Simulation summary

AuAgCu₂ [I4/mmm] by DFT (LDA) → density of states within about 0.2 eV of the Fermi energy 0.294 states/eV per atom, mean Fermi speed 10.99 10⁵ m/s